{"formula": "MoN", "sg": "P6_3/mmc", "xc": "WC", "density of states within about 0.4 eV of the Fermi level [states/eV per atom]": 0.422}
{"formula": "Cu2H", "sg": "C2/m", "case": "point defect V_Cu^{0}, 36-atom simulation cell", "xc": "r2SCAN+D3(BJ)-ATM", "density of states within about 0.4 eV of the Fermi level [states/eV per atom]": 0.157}
{"formula": "α-Fe", "case": "point defect V_Fe^{0}, 32-atom simulation cell", "xc": "r²SCAN", "density of states within about 0.4 eV of the Fermi level [states/eV per atom]": 0.729, "spin polarisation near the Fermi level [%]": -39.36, "net spin moment of the cell [μB]": 79.39, "largest spin moment on one atom [μB]": 2.792}
{"formula": "TiNiSi4", "sg": "R-3m", "xc": "AM05", "density of states within about 0.4 eV of the Fermi level [states/eV per atom]": 0.342}
{"formula": "TiNbC2", "sg": "R-3m", "case": "point defect W_Ti, 1 out of 7", "xc": "WC", "density of states within about 0.4 eV of the Fermi level [states/eV per atom]": 0.334}
{"formula": "BaHg", "sg": "R-3m", "xc": "GGA-PBEsol", "density of states within about 0.4 eV of the Fermi level [states/eV per atom]": 0.735, "Drude plasma energy (mean over directions) [eV]": 5.096, "Drude plasma energy (in the basal plane) [eV]": 5.105, "Drude plasma energy (along c) [eV]": 5.079, "resistivity times mean free path, ρλ (mean over directions) [10⁻¹⁶ Ω m²]": 13.91, "resistivity times mean free path, ρλ (in the basal plane) [10⁻¹⁶ Ω m²]": 13.85}
{"formula": "B2 RuAl", "sg": "Pm-3m", "xc": "GGA-PBE", "density of states within about 0.4 eV of the Fermi level [states/eV per atom]": 0.732}
{"formula": "Al3Pb", "sg": "Pm-3m", "xc": "GGA-PBEsol", "remark": "doubtful", "density of states within about 0.4 eV of the Fermi level [states/eV per atom]": 0.479}
{"formula": "VMoW2O10", "sg": "Cm", "xc": "optB88-vdW", "density of states within about 0.4 eV of the Fermi level [states/eV per atom]": 0.325, "spin polarisation near the Fermi level [%]": 18.87, "largest spin moment on one atom [μB]": 0.805}
{"formula": "HfFe2", "sg": "Fd-3m", "xc": "WC", "density of states within about 0.4 eV of the Fermi level [states/eV per atom]": 0.905, "spin polarisation near the Fermi level [%]": -8.74, "largest spin moment on one atom [μB]": 1.734}
{"formula": "HfTiV2O8", "case": "sheet", "xc": "RPBE", "remark": "doubtful", "density of states within about 0.4 eV of the Fermi level [states/eV per atom]": 0.474, "spin polarisation near the Fermi level [%]": 99.65}
{"formula": "LaY", "sg": "P3m1", "case": "point defect K_La (site 1 of 2), doped with 12.5% potassium", "xc": "GGA-PBEsol", "density of states within about 0.4 eV of the Fermi level [states/eV per atom]": 1.601}